Calculations on the neutral phosphorus vacancy in KBPO₄F (Cc, monoclinic) (48-atom host supercell) with TM yield a calculated width of the largest electronic gap close to EF of 3.679 eV and a calculated energy gap between occupied and unoccupied states of 0.341 eV.
Calculations on Ta₂W₃ intermetallic (P4/mmm, tetragonal) with PET-OMAD-S (machine-learned potential) yield a formation energy per atom of -0.07 eV per atom.